Formula	Space group	Functional	G [GPa]	E [GPa]
Sr3BiN	P6_3/mmc	r2SCAN+rVV10	34	80